Simulation summary

transition-state theory on optB88-vdW//r²SCAN+rVV10 gives H2O adsorbed on a full inhibitor layer of trimethoxy(phenyl)silane (bound by SiPh(OMe)3 + H* → SiC8H11O2* + CH4O; 2.5 per nm²) on a-HfO2 with a surface OH coverage of 6.7 per nm² (cell footprint 1.19 nm², gas pressure set to 10 Pa) (remark: r2SCAN+rVV10 missed its lab check on layers' densities and losses; one patch of a glass that a learned potential made) a log10 of the equilibrium fractional coverage by the intact molecule at 250 °C, ignoring reactions of -6.6. r²SCAN+rVV10 gives the reaction [C6H6N]* + GaMe3 → Me* + [C6H6N]GaMe2 (GaMe3 = trimethylgallium) at a full inhibitor layer of aniline (bound by aniline → C6H6N* + ½ H2; 4.5 per nm²), less one molecule per cell, on clean TiN(100) (surface cell area 1.78 nm²) a Ga–N distance of the forming or breaking bond in the activated complex of 2.01 angstrom, a C–Ti distance of the forming or breaking bond in the activated complex of 2.20 angstrom and a Ga–C distance of the forming or breaking bond in the activated complex of 2.41 angstrom.